Calculated properties

[r2SCAN+rVV10] WCl₅ adsorption on clean Ia-3 In₂O₃(111), coverage 0.56 per nm², reacted: split into WCl4 (on In and O) and Cl (on In), 1 W-Cl bond opened (remark: not checked against measurements; other products may be lower): E_ads for reactive adsorption from the gas phase (negative if exothermic) = -3.41 eV
[rev-vdW-DF2] NF₃ on an otherwise clean Pd(111) surface, coverage 0.95 per nm², reacted: split into NF2 (on Pd) and F (on Pd), 1 F-N bond opened (remark: the same calculation in r2SCAN+rVV10 missed its lab check; other products may be lower): E_ads for reactive adsorption from the gas phase (negative if exothermic) = -1.52 eV
[ωB97M-V//r2SCAN+rVV10] acetylacetone (enol) adsorbed on hydroxylated monoclinic ZrO2(-111), with 2.3 terminal OH, 2.3 bridging OH and 2.3 H2O per nm², coverage 0.75 per nm², reacted: split into C5H7O2 (on Zr) and H (on O), 1 O-H bond opened (remark: not checked against measurements; other products may be lower): E_ads for reactive adsorption from the gas phase (negative if exothermic) = -1.55 eV
[RPBE-D3//r2SCAN+rVV10] HNMe2 adsorbed on α-quartz SiO2(10-10) with 7.6 vicinal silanols per nm², coverage 0.76 per nm², reacted: C2H8N (with H from the surface, unbound) (remark: the same calculation in r2SCAN+rVV10 missed its lab check; other products may be lower): E_ads for reactive adsorption from the gas phase (negative if exothermic) = -0.93 eV
[RPBE-D3//r2SCAN+rVV10] ClF3 adsorbed on GaN(0001), with OH on three in four of the top Ga atoms and H2O on the rest, coverage 0.95 per nm², reacted: split into OFCl (with O from the surface, unbound) and 2 × F (on Ga), 2 Cl-F bonds opened (remark: not checked against measurements; the slab has an unscreened polarization field; the surface is metastable, as it has a lower form; other products may be lower): E_ads for reactive adsorption from the gas phase (negative if exothermic) = -1.98 eV
[HSE06-D3//r2SCAN+rVV10] NO adsorbed on Si(111), with one Cl on each top Si atom, coverage 0.87 per nm², reacted: its N on 2 Si, its O on 1 Si, inserted into a surface bond, and in the surface 1 Si-Si bond opened (remark: not checked against measurements; other products may be lower): E_ads for reactive adsorption from the gas phase (negative if exothermic) = 0.08 eV
[HSE06-D3//r2SCAN+rVV10] WCl₅ on unpassivated AlN(101̄0), coverage 1.08 per nm², reacted: split into WCl4 (on Al and N) and Cl (on Al), 1 W-Cl bond opened (remark: not checked against measurements; other products may be lower): E_ads for reactive adsorption from the gas phase (negative if exothermic) = -7.04 eV
[RPBE-D3//r2SCAN+rVV10] Hf(NMe2)4 adsorbed on Ge(100)-(2×1), with one SH and one H on each dimer, and every SH on the same side of the row, coverage 0.78 per nm², reacted: HfC8H25N4 (with H from the surface, on S) (remark: not checked against measurements; other products may be lower): E_ads for reactive adsorption from the gas phase (negative if exothermic) = -1.44 eV
[r2SCAN+rVV10] PH₃ on an otherwise clean Nb(110) surface, coverage 0.81 per nm², reacted: split into P (on Nb) and 3 × H (on Nb), 3 P-H bonds opened (remark: this method missed its lab check; other products may be lower): E_ads for reactive adsorption from the gas phase (negative if exothermic) = -4.88 eV
[HSE06-D3//r2SCAN+rVV10] acetylacetone (enol) adsorbed on fluorinated bixbyite Y2O3(111), with 9.3 F per nm², coverage 0.52 per nm², reacted: split into C5H7O2 (on Y) and H (on O), 1 O-H bond opened (remark: not checked against measurements; one of several forms of this termination; other products may be lower): E_ads for reactive adsorption from the gas phase (negative if exothermic) = -1.63 eV
[ωB97M-V//r2SCAN+rVV10] CF₂ on rutile GeO₂(110) with a fluorinated surface of 5.6 terminal and 5.6 bridging F per nm², coverage 0.93 per nm², reacted: CF3 (with F from the surface, on Ge) (remark: not checked against measurements; depends on the slab's thickness; other products may be lower): E_ads for reactive adsorption from the gas phase (negative if exothermic) = -1.12 eV
[RPBE-D3//r2SCAN+rVV10] aniline adsorbed on hydroxylated α-Al2O3(0001), with 5.1 terminal OH and 5.1 bridging OH per nm², coverage 0.73 per nm², reacted: C6H8N (with H from the surface, unbound) (remark: not checked against measurements; other products may be lower): E_ads for reactive adsorption from the gas phase (negative if exothermic) = -1.64 eV
[ωB97M-V//r2SCAN+rVV10] Sn(NMe2)4 adsorbed on hydroxylated wurtzite ZnO(10-10), with 3.0 terminal OH, 3.0 bridging OH and 3.0 H2O per nm², coverage 0.75 per nm², reacted: SnC8H25N4 (with H from the surface, on O) (remark: not checked against measurements; other products may be lower): E_ads for reactive adsorption from the gas phase (negative if exothermic) = -1.44 eV